DFT results

compound & space group & case & method & result \\
\hline
Y2C3N6 & C2/m, monoclinic & selenium-for-nitrogen substitution (site 3 of 3), sublattice concentration 1/18 & SOGGA & theoretical HOMO-LUMO energy gap ΔEHL 0.512 eV \\
Ni3Mo & Pm-3n, cubic & neutral nickel monovacancy, 32-atom host supercell & DFT-r2SCAN & theoretical HOMO-LUMO energy gap ΔEHL 0.000 eV \\
Zn6MgO7 & Cm, monoclinic & silver-for-zinc substitution (site 3 of 6), sublattice concentration 1/18 & DFT-HSE06 & theoretical HOMO-LUMO energy gap ΔEHL 1.185 eV; total spin moment per cell 1 Bohr magnetons; largest on-site spin moment 0.411 Bohr magnetons \\
Cu3CsS2 & P-3m1, trigonal & chlorine-for-sulfur substitution, sublattice concentration 1/12 & r2SCAN0 & theoretical HOMO-LUMO energy gap ΔEHL 2.032 eV; total spin moment per cell 1 Bohr magnetons; largest on-site spin moment 0.132 Bohr magnetons \\
NiRuTa2Si2 & R3m, rhombohedral & neutral silicon-on-nickel antisite defect, 24-atom host supercell & SCAN+rVV10 & theoretical HOMO-LUMO energy gap ΔEHL 0.000 eV \\
HgCd6SeTe6 & R3m, rhombohedral & antimony-for-tellurium substitution (site 4 of 6), sublattice concentration 1/18 & DFT (LDA) & theoretical HOMO-LUMO energy gap ΔEHL 0.000 eV \\
cubic TiS2 & - & selenium-for-titanium substitution, sublattice concentration 1/16 & optB88-vdW & theoretical HOMO-LUMO energy gap ΔEHL 0.131 eV \\
NiCa4O6 & R-3c, rhombohedral & scandium-for-calcium substitution (8-fold site), doped with 6.25% scandium & DFT-r2SCAN & theoretical HOMO-LUMO energy gap ΔEHL 0.000 eV \\
Sr2PdTeO6 & C2/m & Na substituting for Sr, 1 in 6 & B3LYP & theoretical HOMO-LUMO energy gap ΔEHL 0.000 eV \\
Cu2MgP2O8 & P1, triclinic & arsenic-for-phosphorus substitution (site 2 of 2), sublattice concentration 1/8 & B3LYP & theoretical HOMO-LUMO energy gap ΔEHL 3.538 eV; total spin moment per cell 0.000 Bohr magnetons; largest on-site spin moment 0.774 Bohr magnetons \\
rhombohedral FeBiO3 & - & sodium-for-iron substitution, sublattice concentration 1/8 & DFT-PBEsol & theoretical HOMO-LUMO energy gap ΔEHL 0.000 eV \\
MoSTe & P-6m2, hexagonal & - & DFT-HSE06 & theoretical HOMO-LUMO energy gap ΔEHL 0.000 eV \\
ZnSrC2N4 & P21/m, monoclinic & selenium-for-nitrogen substitution (site 2 of 3), sublattice concentration 1/16 & DFT (LDA) & theoretical HOMO-LUMO energy gap ΔEHL 0.117 eV \\
SrN6 & Fddd & O substituting for N (3-fold site), 1 in 36 & DFT-PBEsol & theoretical HOMO-LUMO energy gap ΔEHL 1.072 eV \\
B4PAsSb2 & I-42m, tetragonal & neutral boron monovacancy, 32-atom host supercell & DFT-HSE06 & theoretical HOMO-LUMO energy gap ΔEHL 0.000 eV \\
Sn7Ru3 & Im-3m, cubic & aluminum-for-tin substitution (7-fold site), sublattice concentration 1/28 & DFT-r2SCAN & theoretical HOMO-LUMO energy gap ΔEHL 0.000 eV \\